Compound; Symmetry; System; Theory; Result
Sr3Mn2FeO9; P3m1, No. 156; Na substituting for Sr (Na_Sr) (site 2 of 3), 1 in every 9 substituted; LDA; "density of states within about 0.4 eV of the Fermi level 0.393 states/eV per atom; spin polarisation near the Fermi level 20.57 %; net spin moment of the cell 11.06 μB; largest spin moment on one atom 2.585 μB"
K2MnCl4Br2(101) surface; I4/mmm, No. 139; t_film = 22.6 Å; PBEsol; theoretical band gap 0.88 eV
HfTi3C2Si2; Pm, No. 6; neutral missing C atom (V_C) (next to 1 Hf and 5 Ti), cell size N_atoms = 32; HSE06; density of states within about 0.4 eV of the Fermi level 0.382 states/eV per atom
Rh5Pd(110) surface; P4/mmm, No. 123; t_film = 7.6 Å; HSE06; work function 5.24 eV